Simulation summary

With r2SCAN on HSE06 geometries, we obtain for a substitutional magnesium atom complexed with a substitutional tin atom in cubic diamond (carbon) (charge +2, spin 1, about C3v symmetry, nucleus: C with 4 C at 1.51 to 1.56 Å, 1.51 Å from the atom with the most spin, mean of 6 alike) (remark: probably depends on the cell's size) an integrated spin magnetization in the atom's Voronoi volume of 0.011 electrons.
Calculations on the reaction Pd(PMe3)2* + 2 Cl* → Pd vacancy + PdCl2(PMe3)2(g) at a top Pd atom (originally bonded to 4 Cl) on α-PdCl2(110) (1.55 nm² cell) with r2SCAN+rVV10 (remark: not checked against measurements; a state may be metastable) yield an E_des of the etch product of 3.26 eV.
Calculations on randomly distributed substitutional Pd on Cu sites in Cu (copper) in #225 (25.0 defects per 100 lattice sites) with GGA-PBEsol yield a typical nearest-neighbor distance d(Pd–Pd) of 2.64 Å, a typical shortest Pd–Cu distance for each Pd atom of 2.54 Å and a typical nearest-neighbor distance d(Cu–Cu) of 2.51 Å.
Calculations on gaseous B(iPr)3 (name: triisopropylborane) with binary-encounter-Bethe (BEB) theory on G0W0 levels//ωB97X-D3(BJ) (remark: not checked against measurements) yield a kiz (Maxwellian, Te = 2 eV) of 5.4e-16 m³/s, a kiz (Maxwellian, Te = 3 eV) of 5e-15 m³/s, a kiz (Maxwellian, Te = 5 eV) of 3.6e-14 m³/s and a kiz (Maxwellian, Te = 10 eV) of 2e-13 m³/s.
With HSE06-D3(BJ)//r2SCAN+rVV10, we obtain for the ligand transfer F* + Hhfac → hfac* + HF, which hands hfac to a top Zr atom (originally bonded to 6 F) on β-ZrF₄ (100) surface (lateral cell area of 1.54 nm²) (remark: not checked against measurements) an energy of the deepest minimum found relative to the separated reactants of -1.20 eV and a reaction energy from the most strongly bound state found to the separated products of 0.69 eV.
With r2SCAN with semicore states, we obtain for an O atom (bonded to 2 Ga and 1 Zn at 1.83 to 1.92 Å) (the higher in coupling of 2 such) in a-InGaZnO (In:Ga:Zn = 1:3:2) (sample 8, generated by quenching, no defect introduced) (remark: such values missed their lab check; a learned potential made the glass) a ¹⁷O quadrupole coupling constant (C_Q) of 5.99 MHz.
With r²SCAN, we obtain for grain boundary diffusion of H along the Σ5 (310)[001] symmetric tilt grain boundary in fcc Au (remark: this method missed its lab check) a solute segregation energy from the preferred site in bulk gold (negative for binding) of -0.38 eV.
Calculations on vanadium on Mo's site in free-standing monolayer MoSi2N4 with HSE (remark: such values missed their lab check) yield an acceptor level (0/1-) above Ev of 0.73 eV, an acceptor level (0/1-) below Ec of 1.55 eV and a (0/-1) transition level referenced to vacuum of -5.07 eV.
Calculations on Bi on Si's site next to interstitial C in diamond cubic Si in Fd-3m (net spin 1 μB at charge 0 and 0 μB at charge -1) with HSE (remark: such barriers missed their lab check, and real ones can be far lower) yield a height of the crossing point above the initial-state minimum in the configuration coordinate diagram, electron capture at q = 0 of 0.21 eV, a non-radiative electron-capture barrier by Marcus theory, starting from charge state 0 of 0.16 eV and a Marcus barrier for hole capture in charge state -1 of 1.23 eV.
Calculations on the band of the antisymmetric deformation of CH3 bonded to Al (4 modes per cell) at the reacting site after the step O-SiMe3* + AlMe3 → O-AlMe2* + SiMe4 (earlier: SiMe3(NMe2) binds at O-H and loses NMe2 as HNMe2) on hydroxylated α-cristobalite SiO₂(101) (single silanols, 4.9 OH/nm²) (lateral cell size 1.6 nm²) with r2SCAN+rVV10 (remark: such values missed their lab check in r2SCAN+rVV10; the product may have lower forms) yield a position of the band's lowest-lying mode in the harmonic approximation of 1451 cm⁻¹ and an ω_harm (highest mode of the band) of 1467 cm⁻¹.
Calculations on a Cl atom (bonded to Si; accepting an H bond from O) of intact adsorbed SiMe2Cl2 on (-111)-oriented monoclinic HfO₂ after surface hydroxylation (2.3 × 10¹⁴ terminal and 2.3 × 10¹⁴ bridging OH groups/cm²) (surface concentration Γ = 0.76 nm⁻²) with HSE06 ΔSCF on r2SCAN+rVV10 geometries (remark: not checked against measurements; partly dissociated, with a bond stretched by over 18%; at best metastable, as a reacted form is lower) yield a core-level Cl 2p3/2 binding-energy shift (relative to Cl bonded to Si in gaseous SiMe2Cl2) of -1.69 eV.
Calculations on the reactant complex of the gas-phase protolysis Ru(Me-amd)2(CO)2 + CH3CH(CH3)OH → Ru(CH3CH(CH3)O)(Me-amd)(CO)2 + HMe-amd (singlet; HMe-amd: N,N'-dimethylacetamidine, Me-amd: N,N'-dimethylacetamidinate) with PW6B95-D3(BJ)//ωB97X-D3(BJ) (remark: not checked against measurements) yield a ΔH(298 K) relative to separated reactants of -29.2 kJ/mol.